Simulation summary

According to r²SCAN+rVV10, H2O2 adsorbed on amorphous Al2O3 with 7.2 F per nm² (coverage 0.90 per nm², intact) (remark: one small patch, and a learned potential made the glass; the surface is metastable, as it has a lower form; a bond of the surface opens) has a minimum O-Al distance between adsorbate O and surface Al of 1.96 angstrom, a d_min(H···F) for O-H···F hydrogen bonds donated by the adsorbate of 1.71 angstrom, a largest-magnitude change in O-H bond length on adsorption (signed) of 0.025 angstrom and a largest O-O bond length change upon adsorption of -0.011 angstrom.